* MnB<sub>2</sub> (#191), +1.6% (0001) biaxial strain: PBEsol lattice constant a 3.036 Å, lattice constant c 2.851 Å, crystallographic density D<sub>x</sub> 5.587 g/cm³, mean distance to the closest neighbouring atom 1.922 Å, shortest Mn–X distance (X in the first shell) 2.259 Å, longest Mn–X distance (X = first-shell neighbor) 2.259 Å; vs measured: unstrained MnB2 (P6/mmm): a = 3.009, c = 3.039 Å, density = 5.3 g/cm³
* LaBiGa<sub>2</sub>O<sub>6</sub> (#123), 2.5 GPa: PBE lattice constant a 3.893 Å, lattice constant c 7.774 Å, crystallographic density D<sub>x</sub> 8.222 g/cm³, mean distance to the closest neighbouring atom 2.104 Å, shortest Bi–X distance (X in the first shell) 2.753 Å, longest Bi–X distance (X = first-shell neighbor) 2.756 Å
* Sn<sub>2</sub>GeSi<sub>5</sub> (#156): r2SCAN lattice constant a 4.009 Å, lattice constant c 13.50 Å, crystallographic density D<sub>x</sub> 3.980 g/cm³, mean distance to the closest neighbouring atom 2.449 Å
* BAlN<sub>2</sub> (#115): PBEsol lattice constant a 2.797 Å, lattice constant c 4.135 Å, crystallographic density D<sub>x</sub> 3.379 g/cm³, mean distance to the closest neighbouring atom 1.693 Å, shortest B–X distance (X in the first shell) 1.642 Å, longest B–X distance (X = first-shell neighbor) 1.642 Å
* NbV<sub>3</sub>O<sub>8</sub> (#12): PBEsol lattice constant a 9.211 Å, lattice parameter b 5.763 Å, lattice constant c 4.616 Å, crystallographic density D<sub>x</sub> 5.065 g/cm³, mean distance to the closest neighbouring atom 1.937 Å, β (conventional cell) 90.25 deg
* HfTiV<sub>2</sub>O<sub>8</sub> (#3): PBE lattice constant a 5.429 Å, lattice parameter b 5.442 Å, lattice constant c 5.570 Å, crystallographic density D<sub>x</sub> 5.270 g/cm³, mean distance to the closest neighbouring atom 1.928 Å, β (conventional cell) 119.1 deg
* ZrPtGe<sub>2</sub> (#31): PBE lattice constant a 4.108 Å, lattice parameter b 6.275 Å, lattice constant c 5.608 Å, crystallographic density D<sub>x</sub> 9.915 g/cm³, mean distance to the closest neighbouring atom 2.612 Å, shortest Ge–X distance (X in the first shell) 2.553 Å
* Eu<sub>2</sub>Zn<sub>3</sub>Si (#26): PBE+U lattice constant a 4.552 Å, lattice parameter b 7.806 Å, lattice constant c 7.547 Å
* Ba<sub>3</sub>Zr<sub>2</sub>TiO<sub>9</sub> (#123), -0.5% uniaxial deformation along [110]: r2SCAN lattice constant a 4.144 Å, lattice constant c 12.38 Å, crystallographic density D<sub>x</sub> 6.139 g/cm³, mean distance to the closest neighbouring atom 2.207 Å, shortest Ba–X distance (X in the first shell) 2.843 Å, longest Ba–X distance (X = first-shell neighbor) 2.976 Å
* Li<sub>4</sub>ZnCd<sub>3</sub>As<sub>4</sub> (#215), 2 GPa: PBE lattice constant a 6.169 Å, crystallographic density D<sub>x</sub> 5.163 g/cm³, mean distance to the closest neighbouring atom 2.638 Å, shortest Zn–X distance (X in the first shell) 2.568 Å, longest Zn–X distance (X = first-shell neighbor) 2.568 Å, change in cell volume -3.756 %
* Pb<sub>2</sub>SSe (#123), 4 GPa: r2SCAN lattice constant a 4.210 Å, lattice constant c 5.951 Å, crystallographic density D<sub>x</sub> 8.271 g/cm³, mean distance to the closest neighbouring atom 2.975 Å, shortest Se–X distance (X in the first shell) 2.975 Å, longest Se–X distance (X = first-shell neighbor) 2.977 Å
* CdZnNb<sub>2</sub>S<sub>7</sub> (#5), +0.75% (001) biaxial strain: PBEsol lattice constant a 7.518 Å, lattice parameter b 10.84 Å, lattice constant c 6.363 Å, crystallographic density D<sub>x</sub> 3.808 g/cm³, mean distance to the closest neighbouring atom 2.290 Å, shortest S–X distance (X in the first shell) 2.200 Å